{"compound": "PbF₂", "space_group": "P6₃/mmc", "method": "hybrid DFT (HSE06)", "calculated direct band gap [eV]": 5.61, "experiment": "PbF2 (CaF2 type, Fm-3m): band gap 5.0 eV (approximate)"}
{"compound": "VTaTiB₆", "space_group": "P6mm", "method": "DFT-PBE", "magnetic moment [μB per atom]": 0.00}
{"compound": "orthorhombic BaF₂", "method": "DFT (r2SCAN)", "density [g cm⁻³]": 5.43, "signed distance to the hull of all other phases (positive above) [meV atom⁻¹]": 20, "cohesive energy (E_coh) [eV per atom]": 5.43, "experiment": "density 5.409 g/cm³ (orthorhombic); BaF2 (Fm-3m): cohesive energy 1533 kJ/mol (atomization energy of the solid, per formula unit)"}
{"compound": "CdKAs", "space_group": "P4/nmm", "method": "a fit to the RPA's screening (on r2SCAN's bands)", "range-separation parameter μ [Å⁻¹]": 1.16}